Within r²SCAN+rVV10, the band of the antisymmetric Si-O stretch of OH bonded to Si (mixed with the bend of OH bonded to Si; one mode per cell) at the reacting site after the step O-H* + SiMe3Cl → O-SiMe3* + HCl on amorphous SiO2 surface carrying 4.1 × 10¹⁴ OH/cm² (1.5 nm² cell) (remark: one small patch, and a learned potential made the glass; the product may have lower forms) is found to have a mean length of the stretching bonds of 1.605 Å, a Cartesian force constant between the bond's two atoms (along the bond) of 30.2 eV/Å² and a share of the named motion in the band of 54 %.